DFT results

| crystal | symmetry | functional | shear modulus μ [GPa] | E [GPa] | measured |
|---|---|---|---|---|---|
| Ta2Tc5Ge2 | P3m1 | r2SCAN | 120 | 313 | - |
| antifluorite Li2Te | Fm-3m | r²SCAN+rVV10 | 20 | 49 | - |
| C3Mo2W2 | P6_3/mmc, hexagonal | PBEsol | 169 | 437 | - |
| CsK2Mo6Na3O12 | P-3m1, trigonal | r²SCAN+U | 60 | 153 | - |
| N2SbTa | R-3m, rhombohedral | r²SCAN+rVV10 | 69 | 181 | - |
| zinc-blende BP | - | r²SCAN+rVV10 | 174 | 390 | shear modulus 136 GPa, Young's modulus 324 GPa |
| Hf2B2N | R-3m | PBEsol | 215 | 508 | - |
| AlLi5Ni4O12Ti2 | C2, monoclinic | r2SCAN | 104 | 257 | - |
| Al7Ca3Ga4 | C2/m, monoclinic | r2SCAN | 42 | 103 | - |
| Si3Tc5 | P4/mmm, tetragonal | r2SCAN | 138 | 357 | - |
| Cd2CuLa6 | P-62m, hexagonal | PBEsol | 17 | 45 | - |
| CdScTe | P4/nmm, tetragonal | r²SCAN+rVV10 | 28 | 73 | - |
| CoI2O2Sr2 | I4/mmm, tetragonal | r²SCAN+U+rVV10 | 25 | 61 | - |
| Ni3U | P6_3/mmc, hexagonal | r2SCAN | 40 | 112 | - |
| Al2Bi2KNaSb6 | Pmn2_1, orthorhombic | r²SCAN+rVV10 | 16 | 40 | - |
| Cd2LaLi2Sb4Sc | P-3m1, trigonal | PBEsol | 28 | 71 | - |
| AsInMg5 | P4/mmm, tetragonal | r²SCAN+rVV10 | 10 | 28 | - |
| CaN4Ti3 | R-3m, rhombohedral | r2SCAN | 172 | 416 | - |
| As2GeTe4 | R-3m, rhombohedral | r²SCAN+rVV10 | 28 | 69 | - |
| Zr2TiO6 | P21/c | r2SCAN | 72 | 191 | - |
| PtSSi | P2_13, cubic | r²SCAN+rVV10 | 94 | 237 | - |
| TiSeI | P21/c | r²SCAN+rVV10 | 14 | 35 | - |
| AgCdHgO12Sr2V3 | Ibca, orthorhombic | r2SCAN | 28 | 76 | - |
| Ca5RhSm2 | Cmcm, orthorhombic | PBEsol | 14 | 35 | - |
| CaNi2O5 | Pmmn, orthorhombic | r²SCAN+U | 39 | 104 | - |
| Sc4SiTe3 | P2/c, monoclinic | r2SCAN | 41 | 101 | - |
| NbO7V2 | Pa-3, cubic | r2SCAN | 36 | 95 | - |
| ScZr2N3 | P63mc | r2SCAN | 172 | 418 | - |
| Li6Y2Mg11 | R-3m | r2SCAN | 13 | 35 | - |
| As6BeZn8 | P2_1, monoclinic | r2SCAN | 36 | 92 | - |
| NiO2Pt | R-3m, rhombohedral | r²SCAN+U | 85 | 223 | - |
| N2NiRb | P4/mmm, tetragonal | r2SCAN | 23 | 59 | - |